Computed values

Task: estimate the r2SCAN result for tetragonal IrZnSr₂O₆ (#87).
Answer: average Bader charge of Sr 1.64 e, average Bader charge of Zn 1.44 e, average Bader charge of Ir 2.25 e and average Bader charge of O -1.16 e

Task: estimate the r2SCAN result for orthorhombic Ni₄Mg₃Ge₄ (#71).
Answer: average Bader charge of Mg 1.63 e, average Bader charge of Ni -0.41 e and average Bader charge of Ge -0.81 e

Q: What does r2SCAN give for orthorhombic BeLuKS₃ (#63)?
A: The average Bader charge of K is 0.84 e, the average Bader charge of Lu is 1.99 e, the average Bader charge of Be is 1.67 e and the average Bader charge of S is -1.50 e.

Task: estimate the r2SCAN result for tetragonal CuRh₂Ni (#119).
Answer: average Bader charge of Ni 0.14 e, average Bader charge of Rh -0.16 e and average Bader charge of Cu 0.18 e

Task: estimate the r2SCAN result for orthorhombic Co₂YLa (#26).
Answer: average Bader charge of La 1.16 e, average Bader charge of Y 1.43 e and average Bader charge of Co -1.29 e

Q: What does r²SCAN+U give for triclinic CuYb₂Ge₄O₁₂ (#2)?
A: The average Bader charge of Yb is 2.24 e, the average Bader charge of Cu is 1.29 e, the average Bader charge of Ge is 2.49 e and the average Bader charge of O is -1.31 e.

Q: What does r2SCAN give for monoclinic TiPaRbO₅ (#15)?
A: The average Bader charge of Rb is 0.86 e, the average Bader charge of Pa is 3.02 e, the average Bader charge of Ti is 2.24 e and the average Bader charge of O is -1.22 e.

Q: What does r2SCAN give for cubic ZnAg₂Sc (#216)?
A: The average Bader charge of Sc is 1.55 e, the average Bader charge of Ag is -0.61 e and the average Bader charge of Zn is -0.34 e.

Q: What does r²SCAN+rVV10 give for orthorhombic AmMnCsSe₃ (#63)?
A: The average Bader charge of Cs is 0.81 e, the average Bader charge of Mn is 1.03 e, the average Bader charge of Am is 1.64 e and the average Bader charge of Se is -1.16 e.

Task: estimate the r²SCAN+rVV10 result for triclinic OsY₆Br₁₀ (#2).
Answer: average Bader charge of Y 1.78 e, average Bader charge of Os -3.04 e and average Bader charge of Br -0.76 e

Task: estimate the r²SCAN+rVV10 result for hexagonal AuRb₅P₂ (#194).
Answer: average Bader charge of Rb 0.71 e, average Bader charge of Au -0.71 e and average Bader charge of P -1.42 e

Task: estimate the r2SCAN result for Li5GaO4 (Pbca).
Answer: average Bader charge of Li 0.88 e, average Bader charge of Ga 1.80 e and average Bader charge of O -1.56 e

Q: What does r2SCAN give for tetragonal Pd₆UNa (#123)?
A: The average Bader charge of Na is 0.78 e, the average Bader charge of U is 1.62 e and the average Bader charge of Pd is -0.40 e.

Q: What does r2SCAN give for monoclinic Ni₂Ca₅ (#15)?
A: The average Bader charge of Ca is 1.11 e and the average Bader charge of Ni is -2.78 e.

Q: What does r2SCAN give for CdVO3Cl (Pnma)?
A: The average Bader charge of Cd is 1.36 e, the average Bader charge of V is 2.31 e, the average Bader charge of O is -1.02 e and the average Bader charge of Cl is -0.62 e.

Task: estimate the r²SCAN+rVV10 result for tetragonal SnLa₈As₅ (#82).
Answer: average Bader charge of La 1.32 e, average Bader charge of Sn -1.74 e and average Bader charge of As -1.77 e